{"compound": "intermetallic Pd₄Ag₅", "space_group": "Immm", "system": "(100) plane strained biaxially by +3%", "method": "r²SCAN+D3(BJ)-ATM", "D(E) averaged from about 0.2 eV below to about 0.2 eV above E_F [states/eV per atom]": 0.433}